{"compound": "HfAs (001) surface", "space_group": "Cmcm", "system": "thickness t = 4.4 Å", "method": "BEEF-vdW", "density of states within about 0.2 eV of the Fermi level [states/eV per atom]": 0.637}
{"compound": "AgAlSiTe4", "space_group": "I-4", "system": "neutral Te interstitial (Te_i), 35-atom simulation cell, with respect to the elemental phases", "method": "HSE", "remark": "doubtful: it includes the strain energy of another functional's geometry", "formation energy [eV]": 2.05}
{"compound": "NbWMo2Te8", "space_group": "P-6m2", "system": "As substitutional on Te (As_Te) (site 4 of 4), 1 of 32 replaced", "method": "HSE", "remark": "doubtful: the cells may differ in a second way, such as a distortion that only some of them made, so their differences needn't come from the stated change", "density of states within about 0.4 eV of the Fermi level [states/eV per atom]": 0.287}
{"compound": "In5P2Sb3", "space_group": "Immm", "system": "(010) surface, 11.5 Å film", "method": "r²SCAN", "work function [eV]": 4.41}
{"compound": "Y6PdBi2", "space_group": "P31m", "system": "neutral Y monovacancy (V_Y) (11-fold site), simulation box of 27 atoms", "method": "HISS", "density of states within about 0.4 eV of the Fermi level [states/eV per atom]": 0.806}
{"compound": "Sb4SSeTe4", "system": "neutral Sb vacancy (site 2 of 4) in a sheet, 20-atom cell, from the pure elements", "method": "GGA-PBEsol", "remark": "doubtful", "formation energy [eV]": 1.82}
{"compound": "Y2SnC", "space_group": "P63/mmc", "system": "(10-10) surface, 15.5 Å film", "method": "GGA-PBEsol", "work function [eV]": 3.10}
{"compound": "YScIn2N4", "space_group": "P4mm", "method": "HSE", "calculated band gap [eV]": 1.61}
{"compound": "Sr3Al2SnGe", "space_group": "Imm2", "method": "r²SCAN+D3(BJ)-ATM", "formation energy [eV per atom]": -0.61}
{"compound": "WPd12 (001) surface", "space_group": "Im-3", "system": "thickness t = 3.7 Å", "method": "r²SCAN", "density of states within about 0.2 eV of the Fermi level [states/eV per atom]": 1.071}
{"compound": "Co4PdNi (11-20) surface", "space_group": "P-6m2", "system": "thickness t = 7.6 Å", "method": "r²SCAN", "magnetic moment [μB per atom]": 1.47}
{"compound": "NbRhPtZn", "space_group": "I-4m2", "system": "neutral Zn-on-Pt antisite, 32-atom cell, from the pure elements", "method": "r²SCAN", "formation energy [eV]": 1.59}
{"compound": "Na3B20", "space_group": "P2/m", "system": "C substituting for B (site 2 of 6), 1 in 40", "method": "r²SCAN", "lattice constant a [Å]": 5.680, "lattice constant b [Å]": 4.078, "lattice constant c [Å]": 9.725, "mean distance from the doped site to its 5 nearest neighbours [Å]": 1.664, "change in volume per atom [%]": -1.265}
{"compound": "Ti3Zn2O", "system": "film with its surfaces parallel to the (001) planes, about 8 Å thick, orientation given in the ordered crystal's axes, with chromium in place of the outermost titanium", "method": "GGA-PBEsol", "mean distance to the nearest neighbour [Å]": 2.176, "height between the outermost atoms [Å]": 7.356, "distance from a replaced site to the nearest atom of the rest of the film [Å]": 2.035}
{"compound": "YZrZn2", "space_group": "P4/mmm", "method": "HSE", "density of states within about 0.2 eV of the Fermi level [states/eV per atom]": 0.580, "mean Fermi velocity [10⁵ m/s]": 3.317}
{"compound": "Cu2ZnSiS3Se", "space_group": "Ama2", "method": "GGA-PBEsol", "formation energy [eV per atom]": -0.53}
{"compound": "Pd5Se (100) surface", "space_group": "C2/m", "system": "thickness t = 15.4 Å", "method": "r²SCAN+SOC", "surface energy [J/m²]": 1.34}
{"compound": "HfPbS2Te2", "system": "nanosheet", "method": "r²SCAN", "density of states within about 0.4 eV of the Fermi level [states/eV per atom]": 0.450}
{"compound": "V4C2PS", "space_group": "P-6m2", "system": "neutral S-on-C antisite (S_C), simulation box of 32 atoms", "method": "HSE", "density of states within about 0.4 eV of the Fermi level [states/eV per atom]": 0.446}
{"compound": "Rh7In3 (100) surface", "space_group": "C2/m", "system": "thickness t = 13.7 Å", "method": "r²SCAN", "density of states within about 0.2 eV of the Fermi level [states/eV per atom]": 1.151}
{"compound": "GdAgSi", "space_group": "P-62m", "method": "GGA-PBEsol", "bulk modulus [GPa]": 96}
{"compound": "YRhZn2Cd2", "space_group": "Imm2", "method": "GGA-PBEsol", "remark": "doubtful: the cell and its end members may not have kept one structure", "energy of mixing from YRhZn4 and YRhCd4 in the F-43m structure [meV/atom]": 39.60}
{"compound": "CuIn4MnSe8", "space_group": "R3m", "method": "HSE", "largest spin moment on one atom [μB]": 4.257}
{"compound": "SrCaAg (001) surface", "space_group": "C2/m", "system": "thickness t = 21.7 Å", "method": "MS-PBEl", "remark": "doubtful: it includes the strain energy of another functional's geometry", "surface energy [J/m²]": 0.52}